[PBE+D3(BJ)] LuTaS2Se2 (Pm), nanosheet, 2L: mean distance to the nearest neighbour = 2.525 Å, height between the outermost atoms = 8.934 Å, mean spacing of the layers = 5.853 Å
[PBEsol] rock-salt InN (Fm-3m), (001) surface, 16.3 Å thin film: mean distance to the nearest neighbour = 2.314 Å, distance between the film's outermost nuclei = 13.93 Å, shortest distance between two atoms = 2.302 Å
[PBEsol] ScBC, thin (11-20)-oriented layer, ~7 Å thick, outermost Sc replaced by Li: mean distance to the nearest neighbour = 1.836 Å, height between the outermost atoms = 6.185 Å, distance from a replaced site to the nearest atom of the rest of the film = 2.549 Å
[PBEsol] HfWO4 (P2_1), (100) surface, 9.8 Å thin film: mean distance to the nearest neighbour = 2.002 Å, distance between the film's outermost nuclei = 9.040 Å, shortest distance between two atoms = 1.890 Å
[PBE] La2CoNi (R3m), (11-20) surface, 4.0 Å film (remark: doubtful: the cell's symmetry or starting geometry may have kept it from a lower structure): mean distance to the nearest neighbour = 2.346 Å, distance between the film's outermost nuclei = 2.346 Å, shortest distance between two atoms = 2.300 Å
[PBE] W3SSe5, nanosheet: mean distance to the nearest neighbour = 2.503 Å, height between the outermost atoms = 3.422 Å, lattice constant a = 3.299 Å, lattice constant b = 17.12 Å, mean distance from W to its 6 nearest neighbours = 2.526 Å
[PBEsol] B2NP (R3m), (11-20) surface, 8.7 Å thin film: mean distance to the nearest neighbour = 1.632 Å, distance between the film's outermost nuclei = 8.110 Å, shortest distance between two atoms = 1.483 Å
[LDA] Bi2Se3 (Pnma), (100) surface, 17.5 Å thin film: mean distance to the nearest neighbour = 2.765 Å, distance between the film's outermost nuclei = 16.84 Å, shortest distance between two atoms = 2.665 Å
[PBEsol] Li (Fm-3m), (001) surface, 10.8 Å thin film: mean distance to the nearest neighbour = 3.047 Å, distance between the film's outermost nuclei = 8.669 Å, shortest distance between two atoms = 3.042 Å
[PBEsol] FeAsS (P21/c), (010) surface, 8.4 Å film (remark: doubtful): mean distance to the nearest neighbour = 2.180 Å, distance between the film's outermost nuclei = 7.144 Å, shortest distance between two atoms = 2.076 Å
[PBEsol] ordered NiGe0.5Si0.5 (P2_1/m), (010) surface, 10.1 Å thin film: mean distance to the nearest neighbour = 2.270 Å, distance between the film's outermost nuclei = 8.574 Å, shortest distance between two atoms = 2.222 Å
[PBE+D3(BJ)] Ge2CO2 (I-4m2), nanosheet, 2L: mean distance to the nearest neighbour = 1.855 Å, height between the outermost atoms = 10.50 Å, mean spacing of the layers = 6.274 Å
[PBEsol] ReMoW2S8, nanosheet: mean distance to the nearest neighbour = 2.386 Å, height between the outermost atoms = 3.281 Å, lattice constant a = 6.244 Å, lattice constant b = 10.90 Å, mean distance from Mo to its 6 nearest neighbours = 2.393 Å, mean distance from Re to its 6 nearest neighbours = 2.388 Å
[r²SCAN] SrZn2N2 (P-3m1), (11-20) surface, 5.4 Å thin film: mean distance to the nearest neighbour = 2.132 Å, distance between the film's outermost nuclei = 3.988 Å, shortest distance between two atoms = 1.992 Å
[r²SCAN] half-Heusler NbRuSb, (110) surface, 6.6 Å thin film: mean distance to the nearest neighbour = 2.582 Å, distance between the film's outermost nuclei = 4.691 Å, shortest distance between two atoms = 2.499 Å
[r²SCAN] CuPt-ordered In0.5Ga0.5As, (11-20) surface, 8.3 Å thin film: mean distance to the nearest neighbour = 2.487 Å, distance between the film's outermost nuclei = 7.068 Å, shortest distance between two atoms = 2.429 Å
[PBEsol] Zr2IrAuSn2 (R3m), (11-20) surface, 4.5 Å thin film: mean distance to the nearest neighbour = 2.624 Å, distance between the film's outermost nuclei = 2.752 Å, shortest distance between two atoms = 2.459 Å
[PBE] LiCl, thin (10-10)-oriented layer, ~14 Å thick, outermost Cl replaced by I: mean distance to the nearest neighbour = 2.410 Å, height between the outermost atoms = 12.67 Å, distance from a replaced site to the nearest atom of the rest of the film = 2.671 Å
[PBE] MgCu2O3 (Pmmn), (100) surface, 8.1 Å thin film: mean distance to the nearest neighbour = 1.906 Å, distance between the film's outermost nuclei = 6.274 Å, shortest distance between two atoms = 1.833 Å
[PBEsol] orthorhombic InS (Pnnm), (010) surface, 10.7 Å film: mean distance to the nearest neighbour = 2.572 Å, distance between the film's outermost nuclei = 7.984 Å, shortest distance between two atoms = 2.531 Å
[PBE+D3(BJ)] Janus PtSSe (P3m1), nanosheet, 5L: mean distance to the nearest neighbour = 2.451 Å, height between the outermost atoms = 21.55 Å, mean spacing of the layers = 4.753 Å
[PBEsol] Fe, thin (111)-oriented layer, ~8 Å thick, outermost Fe replaced by Mn (remark: doubtful): mean distance to the nearest neighbour = 2.320 Å, height between the outermost atoms = 5.800 Å, distance from a replaced site to the nearest atom of the rest of the film = 2.320 Å
[PBEsol] Ta2S5 (Pmmn), (010) surface, 21.9 Å thin film: mean distance to the nearest neighbour = 2.266 Å, distance between the film's outermost nuclei = 20.61 Å, shortest distance between two atoms = 2.161 Å
[PBEsol] paracostibite (CoSbS), (001) surface, 5.8 Å thin film: mean distance to the nearest neighbour = 2.253 Å, distance between the film's outermost nuclei = 4.066 Å, shortest distance between two atoms = 2.136 Å
[PBE] WC-type MoP, (11-20) surface, 4.9 Å thin film: mean distance to the nearest neighbour = 2.409 Å, distance between the film's outermost nuclei = 3.724 Å, shortest distance between two atoms = 2.351 Å
[PBE+D3(BJ)] ordered GaTe0.5Se0.5 (R3m), nanosheet, 2L: mean distance to the nearest neighbour = 2.512 Å, height between the outermost atoms = 13.00 Å, mean spacing of the layers = 8.115 Å
[PBE] ordered NbAs0.5P0.5 (Imm2), (100) surface, 8.5 Å thin film: mean distance to the nearest neighbour = 2.499 Å, distance between the film's outermost nuclei = 7.006 Å, shortest distance between two atoms = 2.365 Å
[r²SCAN] In3NP2 (P3m1), (11-20) surface, 3.9 Å thin film: mean distance to the nearest neighbour = 2.277 Å, distance between the film's outermost nuclei = 2.874 Å, shortest distance between two atoms = 2.062 Å
[PBEsol] YSc2N3 (I4/mmm), (110) surface, 6.9 Å thin film: mean distance to the nearest neighbour = 2.205 Å, distance between the film's outermost nuclei = 4.803 Å, shortest distance between two atoms = 2.146 Å
[PBEsol] Ru2CoPtAl4 (P4/mmm), (110) surface, 4.2 Å thin film: mean distance to the nearest neighbour = 2.484 Å, distance between the film's outermost nuclei = 2.244 Å, shortest distance between two atoms = 2.386 Å
[r²SCAN] HfSiO4 (I41/amd): mean distance to the nearest neighbour = 1.705 Å, lattice constant a = 6.582 Å, lattice constant c = 5.972 Å, mean distance from Hf to its 8 nearest neighbours = 2.191 Å [experiment: a = 6.57, c = 5.96 Å (hafnon)]
[PBEsol] ordered Ga0.2Al0.8P (Imm2), (100) surface, 5.8 Å thin film: mean distance to the nearest neighbour = 2.340 Å, distance between the film's outermost nuclei = 4.272 Å, shortest distance between two atoms = 2.317 Å